Calculated properties

compound	symmetry	theory	calculated band-gap energy [eV]
Au3ScO6	P-1	DFT-HSE06	2.54
triclinic Ca₇Ge₄Cl₂₈	P1̄, no. 2	DFT-HSE06	5.03